{"formula": "V2Ni9Ga", "sg": "P4/mmm", "xc": "r2SCAN", "number of electrons in occupied 3d states per V atom": 3.9, "occupied V 3d band center relative to the Fermi level [eV]": -3.03, "number of electrons in occupied 3d states per Ni atom": 8.8, "occupied Ni 3d band center relative to the Fermi level [eV]": -2.46, "number of electrons in occupied 4s states per Ga atom": 1.3, "occupied Ga 4s band center relative to the Fermi level [eV]": -7.79}
{"formula": "NaLi2InBr6", "sg": "R3", "xc": "HSE06", "computed direct band gap [eV]": 3.88, "computed band gap with SOC [eV]": 3.71, "computed minimum vertical band gap in the presence of SOC [eV]": 3.72}